First-principles data

At the PBEsol level, ScVO4 (Cmcm) shows a transverse acoustic velocity vT in polycrystalline form of 3.689 km/s and an elastic-constant Debye temperature TD of 520.4 K.
At the vdW-DF-cx level, SnPtS₂Se₂ (#164) shows a calculated band gap Eg of 0.18 eV.
According to HSE06, Pt₂CuIn (#123) has a density of states within about 0.2 eV of the Fermi energy of 0.197 states/eV per atom and a Fermi velocity averaged over the Fermi surface of 8.568 10⁵ m/s.
According to PET-MAD-S 1.6 (machine-learned potential), CsRb3TeHI (Imm2) has a volume of 42.6 Å³/atom.
According to PET-MAD-S 1.6 (machine-learned potential), LaPt₂Zn₃ (#191) (remark: without LO-TO splitting) has an ω_max(Γ) of 227 cm⁻¹.
According to PBEsol+D3(BJ), In₂SnPb (#119) has a density of states within about 0.2 eV of the Fermi energy of 0.543 states/eV per atom.
At the r2SCAN level, HfSc₂B₆ (#191) shows a resistivity ρ at 300 K of 9.5 uOhm cm.
According to r2SCAN, Ti₄Fe (#87) (+1.6% biaxial strain parallel to (001)) has a calculated band gap Eg of 0.00 eV.
At the SevenNet-l3i5 (machine-learned potential) level, Mg₃Pd₆Ag₂Au (#12) (-0.8% biaxial strain parallel to (001)) (remark: without LO-TO splitting) shows an ω_max(Γ) of 243 cm⁻¹.
At the HSE06 level, Ti₂MoAl (#40) shows a calculated band gap Eg of 0.00 eV.
At the r2SCAN+rVV10 level, NiIn₂ (#140) shows a density of states within about 0.4 eV of the Fermi energy of 0.467 states/eV per atom.
At the HSE06 level, CdSnSSe (#187) (with the lattice vectors of CdPbSSe) shows a calculated band gap Eg of 0.41 eV.